First-principles data

Ga dangling bond backed by two As atoms and one O atom near the Al2O3 interface with the cation-terminated (001) face of In0.5Ga0.5As, 0.5 Å into the In0.5Ga0.5As from interface 1, the upper cation-terminated (001) face of In0.5Ga0.5As against Al2O3, total charge -1, reaction: Ga-H + H in a bond of the channel → bare Ga + H2 by HSE06 (remark: one path at one site in one model; the bonds that change differ from those named; not checked against measurements) → energy of the initial state relative to the neutral dangling bond alone, H2 in the gas and an electron at the conduction edge of In0.5Ga0.5As 0.31 eV, energy of the transition state relative to the neutral dangling bond alone, H2 in the gas and an electron at the conduction edge of In0.5Ga0.5As 0.81 eV, energy of the final state relative to the neutral dangling bond alone, H2 in the gas and an electron at the conduction edge of In0.5Ga0.5As 0.49 eV